Simulation summary

Q: What does r2SCAN+U give for NiRhAsO6 [P-31c] (remark: may be too low, without LO-TO splitting)?
A: The maximum phonon frequency is 711 cm-1.

Task: estimate the r2SCAN result for LaTeO4F [C2/m].
Answer: maximum phonon frequency 903 cm-1, highest zone-center longitudinal optical phonon frequency 903 cm-1, phonon band centre 312 cm-1, Debye temperature from the mean phonon frequency 599 K, largest phonon DOS gap 303 cm-1 and E_ZPE 58.1 meV atom⁻¹